Calculated properties

wurtzite AlN, Pd_Al, charge -1, spin 1, about Cs symmetry, nucleus: Al with 4 N at 1.85 to 1.91 Å, 3.09 Å from the atom with the most spin, mean of 2 alike by DD-PBE0 on HSE06 geometries (remark: the isotropic part lacks core polarization) → isotropic ²⁷Al HFCC -3.50 MHz, ²⁷Al dipolar hyperfine coupling b (A∥ = a_iso + 2b) 0.43 MHz
α-Al2O3 [R-3c], Ge on Al's site next to Hf on Al's site, charge -1, spin 1/2, about C3 symmetry, nucleus: Al with 6 O at 1.86 to 1.99 Å, 3.33 Å from the atom with the most spin by DD-PBE0 on HSE06 geometries (remark: the isotropic part lacks core polarization) → isotropic ²⁷Al HFCC -4.54 MHz, ²⁷Al dipolar hyperfine coupling b (A∥ = a_iso + 2b) 0.96 MHz